Calculations on a defect pair of a nitrogen atom occupying an oxygen lattice site and a nitrogen atom occupying an oxygen lattice site in monoclinic zirconia (P21/c) (charge +2, spin 1, on the O site with 3 Zr at a mean 2.09 Å and the O site with 3 Zr at a mean 2.09 Å, about C1 symmetry, nucleus: Zr with 6 O at 2.08 to 2.26 Å and 1 N at 2.29 Å, 3.04 Å from the atom with the most spin) with r2SCAN on HSE06 geometries (remark: the ground state is unsure; the isotropic part lacks core polarization; in a test radical the isotropic part was over 25% off the all-electron value) yield a b(⁹¹Zr) (axial hf coupling, A∥ = a + 2b) of -3.13 MHz.